Simulation summary

Compound, Space group, Case, Functional, Remark, Result
Al4NSb3, I-42m, "+4.5% uniaxial strain along [110], other dimensions held", r2SCAN, without LO-TO splitting, highest phonon wavenumber at q = 0 (without LO–TO splitting) 529 cm^-1
CaZnAl, P4/nmm, -, r2SCAN, -, phonon contribution to the basal-plane electrical resistivity at 300 K 16.26 uOhm cm; phonon contribution to the c-axis resistivity at 300 K 78.84 uOhm cm; dimensionless electron–phonon coupling λ_el-ph 0.433; electron mean free path λ (300 K) 7.114 nm
HgZn2Se3, C2, -, r2SCAN, -, electron effective mass 0.16 m₀
Pb4CdSTe4, R-3m, +1% uniaxial strain along [1-100], r²SCAN+rVV10, -, total energy per atom referenced to zero strain 0.454 meV atom⁻¹; uniaxial normal stress (compression negative) 0.470 GPa
Rb2PdF3Cl, Amm2, -, HSE06, doubtful, hole conductivity effective mass (directional harmonic mean) 2.322 m₀
Nb3Pd2, I4/mmm, -3% biaxial strain in the (001) plane, PBEsol, -, average DOS within approximately ±0.2 eV of the Fermi level 0.721 states/eV per atom; total energy per atom referenced to zero strain 37.88 meV atom⁻¹; mean biaxial stress (tension positive) -12.97 GPa
CuGa3Bi2Te2, P-4m2, -, PBEsol, -, cell volume per atom 29.2 Å³/atom
LiCuSc2Se4, I-42m, -, r2SCAN, -, formation energy per atom -1.39 eV per atom
Tl2HSBr, P4mm, -, PBEsol, without LO-TO splitting, highest phonon wavenumber at q = 0 (without LO–TO splitting) 2495 cm^-1
MnIrBr6, R-3, -, MS1, doubtful: it includes the strain energy of another functional's geometry, formation energy per atom -0.45 eV per atom
La2Ga2AlAs5, I-4m2, -, HSE06, -, cell volume per atom 28.9 Å³/atom
Ag5Sn, P-62m, +2% biaxial strain in the (0001) plane, HSE06, -, theoretical energy band gap 0.00 eV
Ba2AgCuBi2, P-6m2, -, MACE-MPA-0 (machine-learned potential), -, polycrystalline shear modulus in the Voigt-Reuss-Hill approximation 19.99 GPa; isotropic Young's modulus in the Voigt–Reuss–Hill (VRH) scheme 49.77 GPa; elastic stiffness constant C11 69.34 GPa; elastic stiffness constant C12 26.58 GPa; elastic stiffness constant C13 18.41 GPa; elastic stiffness constant C33 40.40 GPa
Al2PAs, Pmc21, +1% uniaxial strain along [100], PBEsol, -, theoretical E_g (direct) 1.562 eV
GaSb4As5, Cm, -, LDA, -, cell volume per atom 30.5 Å³/atom
InGaAs2, Pmc21, -, r2SCAN, -, ρ_calc 5.444 g/cm³; average nearest-neighbor distance ⟨d_NN⟩ 2.501 Å; lattice parameter a 4.141 Å; b 7.206 Å; cell length c 6.837 Å; mean As-site bond distance (CN = 4) 2.551 Å